Compound, Space group, System, Theory, Density of states within about 0.4 eV of the Fermi level [states/eV per atom]
TaSnSe4, P-3m1, "neutral Sn vacancy, 24-atom cell", DFT-PBE, 0.619
ordered TaAs0.5P0.5, "Imm2, orthorhombic", -, PW91, 0.206
BaSr3Hg2Bi4, Cm, -, DFT-PBE, 0.223
PtPdNi2Si4, Pm, -, DFT-PBE, 0.299